When Mg substituting for In in Cu2In (Fd-3m) (1 in 8) is calculated with GGA-PBEsol (remark: doubtful), the substitution energy is -0.45 eV.
When the Ir-Cu-Zn-Ga compound IrCuZnGa (I-4m2) is calculated with HSE (remark: doubtful: it includes the strain energy of another functional's geometry), the heat of formation is -0.31 eV/atom.
When an atomically thin sheet of copper germanate (CuGeO3) (C2/m) (N = 2 layers) is calculated with EV93 (remark: not the ground state), the valence band maximum below the vacuum level is 5.87 eV.
When the (100) surface of CdO (I4/mcm) (7.6 Å film) is calculated with r²SCAN, the surface formation energy is 0.63 J m-2. Experimentally, CdO (Fm-3m) has a mean surface energy of 0.5 J/m² (rough surface enthalpy from heat of dissolution of powder, heat of solution calorimetry).
We ran GGA-PBEsol on a neutral vacant Ti site (VTi) (site 1 of 3) in Hf2Ti3Nb3C4 (hafnium titanium niobium carbide) (P3m1) (relative to the pure elements, supercell of 48 atoms) and found that its formation energy E_f is 4.72 eV.
When a substitutional Lu impurity at the Y site (LuY) in Y2IrPdC (yttrium iridium palladium carbide) (P4/mmm) (1 out of 12) is calculated with r²SCAN, the a is 4.967 Å, the unit-cell edge length c is 3.807 Å, the average of the 2 shortest interatomic distances from the doping site is 2.446 Å and the relative change in mean atomic volume is -0.518 %.
When In substituting for Ga (site 1 of 3) in FeGa (R-3m) (1 in 13) is calculated with GGA-PBEsol, the N(E) within ~0.4 eV of EF is 0.751 states/eV per atom, the spin polarization around the Fermi energy is -37.23 %, the cell spin magnetic moment is 24.03 μ_B and the highest spin magnetic moment among all atomic sites is 2.147 μ_B.
We ran PBEsol+SOC on GdPd2GaSi2 (gadolinium palladium gallium silicide) (Cmmm) and found that its N(E) within ~0.4 eV of EF is 0.571 states/eV per atom, its highest spin magnetic moment among all atomic sites is 6.719 μ_B, its maximum on-site orbital magnetic moment (absolute value) is 0.072 μ_B and its mixing energy relative to GdPd2Ga3 and GdPd2Si3 in the P6/mmm structure is -18.95 meV/atom.
We ran HSE on Pd2NiGe4 (palladium nickel germanide) (C2/m) and found that its calculated band gap Eg is 0.00 eV.
When Sr9Sn3O2 (strontium tin oxide) (P-3m1) is calculated with BEEF-vdW, the calculated electronic gap between occupied and empty levels is 0.000 eV.
We ran GGA-PBEsol on the (11-20) facet of Ag-Zn-Ga compound AgZnGa (P3m1) (thickness t = 7.3 Å) and found that its work function is 4.09 eV.
When a substitutional Zn impurity at the Al site (ZnAl) in Pd-Au-Al compound Pd2Au2Al (I4/mmm) (1 out of 5) is calculated with r²SCAN, the a is 2.930 Å, the unit-cell edge length c is 18.16 Å, the average of the 8 shortest interatomic distances from the doping site is 2.591 Å and the relative change in mean atomic volume is -0.133 %.
We ran TASK on Cl3Li6N(11-20) (P-3m1) (thickness t = 3.6 Å) and found that its valence band maximum below the vacuum level is 2.82 eV.
We ran r²SCAN on CsHgBrICl (P21/m) and found that its average electron effective mass is 0.55 mₑ.
We ran r²SCAN on Ga substituting for In (12-fold site) in CeIrIn5 (P4/mmm) (1 in 20) and found that its N(E) within ~0.4 eV of EF is 0.534 states/eV per atom, its spin polarization around the Fermi energy is 30.61 % and its highest spin magnetic moment among all atomic sites is 0.883 μ_B.
We ran GGA-PBEsol on the Fe-Co-Pt-Ni compound FeCoPt3Ni4 (Cm) and found that its cell volume per atom is 12.2 A^3/atom.